Simulation summary

DFT-r2SCAN gives SrTiO3 in the cubic Pm-3m structure with 12.5% of the Ti atoms replaced by Nb (2.1×10²¹ cm⁻³) (periodic array of neutral dopants, at the undoped r2SCAN lattice, no spin-orbit coupling) (remark: not checked against measurements; forms that distort the whole host were lower) a Fermi energy above the conduction band edge for jellium doping of the pure host to the same electron density of 0.227 eV. TASK on r2SCAN geometries gives Te-substituted InN (P63mc, N-site dopant fraction 6.25%, dopant concentration 2.0×10²¹ cm⁻³) (periodic array of neutral dopants, at the undoped r2SCAN lattice, no spin-orbit coupling) (remark: not checked against measurements) an EF − EC of 1.963 eV. DFT-r2SCAN gives InGaZnO4 (R3m) with Sb on 4% of the Zn sites (4.9×10²⁰ cm⁻³) (crystal with Ga and Zn in separate layers, periodic array of neutral dopants, at the undoped r2SCAN lattice, site symmetry m, no spin-orbit coupling) (remark: not checked against measurements) an εF − εc for rigid undoped-host bands at matched electron concentration of 0.788 eV and a N(EF) of the undoped host with rigid bands filled to the same electron concentration of 1.1e+21 per eV per cm³. TASK on r2SCAN geometries gives Zn2SnO4 (P4122) with Ga at 3.1×10²¹ cm⁻³ on 12.5% of Zn sites (periodic array of neutral dopants, site beside 6 O, at the undoped r2SCAN lattice, site symmetry 2, no spin-orbit coupling) (remark: not checked against measurements; another form is close in energy, and other methods may prefer it) an εF − εc for rigid undoped-host bands at matched electron concentration of 1.801 eV and a N(EF) of the undoped host with rigid bands filled to the same electron concentration of 3.8e+21 per eV per cm³. DFT-r2SCAN predicts that InSb (F-43m) with Ge replacing 3.12% of the In atoms (4.5×10²⁰ cm⁻³) (periodic array of neutral dopants, at the undoped r2SCAN+rVV10 lattice, no spin-orbit coupling) (remark: not checked against measurements) has an εF − εc for rigid undoped-host bands at matched electron concentration of 0.942 eV and a N(EF) of the undoped host with rigid bands filled to the same electron concentration of 2.6e+21 per eV per cm³. LAK on r2SCAN geometries gives rutile GeO2 (P42/mnm) with Sb on 4.17% of the Ge sites (1.5×10²¹ cm⁻³) (periodic array of neutral dopants, at the undoped r2SCAN lattice, no spin-orbit coupling) (remark: not checked against measurements; the Fermi level is uncertain) an EF − EC of 1.243 eV. DFT-r2SCAN gives Al_Zn-doped cubic ZnS (F-43m) at 1.56% Zn-site occupancy (4.0×10^20 cm^-3) (periodic array of neutral dopants, at the undoped r2SCAN lattice, no spin-orbit coupling) (remark: not checked against measurements) an εF − εc for rigid undoped-host bands at matched electron concentration of 0.732 eV and a N(EF) of the undoped host with rigid bands filled to the same electron concentration of 1.1e+21 per eV per cm³. r2SCAN on r2SCAN+rVV10 geometries gives 2H-MoSe2:Re (P63/mmc, [Re] = 6.7×10²⁰ cm⁻³, 4.17% of Mo sites) (bulk layered crystal, periodic array of neutral dopants, at the undoped r2SCAN+rVV10 lattice, no spin-orbit coupling) (remark: not checked against measurements; the sampled k-points may miss some valleys) a Fermi energy above the conduction band edge for jellium doping of the pure host to the same electron density of 0.133 eV.